Calculations on a Ga atom (neighbours O at 1.77, 1.82 and 1.92 Å; nearest metal In at 2.65 Å; 3.15 Å from the defect) with the most spin in its sphere at an O vacancy holding one H (charge 0; as H on metal; the missing O was bonded to 1 In and 2 Zn; nearest metals Zn at 1.7 Å, Zn at 2.0 Å, In at 2.3 Å, Zn at 3.0 Å and Zn at 3.1 Å) in amorphous In-Ga-Zn-O (In:Ga:Zn = 1:1:2) with DFT (r2SCAN) (remark: not checked against measurements; a learned potential made the glass; this method's Ga and In couplings were 30 to 70% too small in two measured radicals; the isotropic part lacks core polarization; this form is never the stable one in HSE06) yield an A_iso(⁶⁹Ga) of 1196 MHz, a smallest-magnitude principal component of the ⁶⁹Ga HFC tensor of 1125 MHz, a principal ⁶⁹Ga HFCC (middle in magnitude) of 1131 MHz and a ⁶⁹Ga HFC tensor principal value of greatest magnitude of 1332 MHz.
Calculations on a Ga atom (neighbours O at 1.79, 1.83, 1.87 and 1.89 Å; nearest metal Ga at 3.05 Å; 4.66 Å from the defect) at an O vacancy holding one H (charge 0; as H on metal; the missing O was bonded to 3 Ga; nearest metals Ga at 1.6 Å, Ga at 1.7 Å, Ga at 2.3 Å, Ga at 3.3 Å and Ga at 3.4 Å) in amorphous Ga-Zn-O with Ga:Zn = 5:1 with LAK on r²SCAN geometries (remark: not checked against measurements; a learned potential made the glass; the isotropic part lacks core polarization; this form is never the stable one in HSE06) yield an A_iso(⁶⁹Ga) of 44.9 MHz, a smallest-magnitude principal component of the ⁶⁹Ga HFC tensor of 42.8 MHz, a principal ⁶⁹Ga HFCC (middle in magnitude) of 43.0 MHz and a ⁶⁹Ga HFC tensor principal value of greatest magnitude of 49.0 MHz.
Calculations on a Ga atom (neighbours O at 1.81, 1.83, 1.90 and 1.99 Å; nearest metal Zn at 2.73 Å; 4.68 Å from the defect) at an O vacancy (charge +1; the missing O was bonded to 2 Ga and 1 Zn; nearest metals Ga at 1.8 Å, Zn at 1.9 Å, Ga at 2.2 Å, Ga at 2.7 Å and Zn at 3.3 Å) in amorphous Ga-Zn-O with Ga:Zn = 2:1 with DFT (r2SCAN) (remark: not checked against measurements; a learned potential made the glass; this method's Ga and In couplings were 30 to 70% too small in two measured radicals; the isotropic part lacks core polarization; this form is never the stable one in HSE06) yield an A_iso(⁶⁹Ga) of 57.5 MHz, a smallest-magnitude principal component of the ⁶⁹Ga HFC tensor of 55.3 MHz, a principal ⁶⁹Ga HFCC (middle in magnitude) of 55.5 MHz and a ⁶⁹Ga HFC tensor principal value of greatest magnitude of 61.7 MHz.
With DFT (r2SCAN), we obtain for a Ga atom (neighbours O at 1.81, 1.86 and 1.88 Å; H at 1.58 Å; nearest metal Ga at 2.90 Å; 1.58 Å from the defect) at an O vacancy holding one H (charge 0; as H on metal; the missing O was bonded to 1 In and 2 Ga; nearest metals Ga at 1.7 Å, In at 2.1 Å, Ga at 2.4 Å, In at 3.0 Å and Ga at 3.6 Å) in amorphous In-Ga-O with In:Ga = 1:2 (remark: not checked against measurements; a learned potential made the glass; it may ionize in a larger cell; this method's Ga and In couplings were 30 to 70% too small in two measured radicals; the isotropic part lacks core polarization; this form is never the stable one in HSE06) an A_iso(⁶⁹Ga) of 120 MHz, a smallest-magnitude principal component of the ⁶⁹Ga HFC tensor of 109 MHz, a principal ⁶⁹Ga HFCC (middle in magnitude) of 110 MHz and a ⁶⁹Ga HFC tensor principal value of greatest magnitude of 140 MHz.
Calculations on a Ga atom (neighbours O at 1.84, 1.84 and 1.90 Å; nearest metal Ga at 2.73 Å; 2.52 Å from the defect) with the most spin in its sphere at an O vacancy (charge +1; the missing O was bonded to 3 Ga; nearest metals Ga at 2.1 Å, Ga at 2.5 Å, Ga at 2.6 Å, Zn at 2.7 Å and Ga at 3.5 Å) in amorphous In-Ga-Zn-O (In:Ga:Zn = 1:3:2) with DFT (r2SCAN) (remark: not checked against measurements; a learned potential made the glass; this method's Ga and In couplings were 30 to 70% too small in two measured radicals; the isotropic part lacks core polarization; this form is never the stable one in HSE06) yield an A_iso(⁶⁹Ga) of 1953 MHz, a smallest-magnitude principal component of the ⁶⁹Ga HFC tensor of 1886 MHz, a principal ⁶⁹Ga HFCC (middle in magnitude) of 1889 MHz and a ⁶⁹Ga HFC tensor principal value of greatest magnitude of 2083 MHz.
Calculations on a Ga atom (neighbours O at 1.87, 1.89, 1.92, 1.95 and 2.19 Å; nearest metal Zn at 2.85 Å; 4.44 Å from the defect) at an O vacancy holding one H (charge 0; as H on metal; the missing O was bonded to 2 Ga and 1 Zn; nearest metals Ga at 1.8 Å, Ga at 1.8 Å, Ga at 3.5 Å, Zn at 3.6 Å and Zn at 3.6 Å) in amorphous Ga-Zn-O with Ga:Zn = 1:1 with DFT (r2SCAN) (remark: not checked against measurements; a learned potential made the glass; this method's Ga and In couplings were 30 to 70% too small in two measured radicals; the isotropic part lacks core polarization; this form is never the stable one in HSE06) yield an A_iso(⁶⁹Ga) of 52.1 MHz, a smallest-magnitude principal component of the ⁶⁹Ga HFC tensor of 50.9 MHz, a principal ⁶⁹Ga HFCC (middle in magnitude) of 51.4 MHz and a ⁶⁹Ga HFC tensor principal value of greatest magnitude of 54.1 MHz.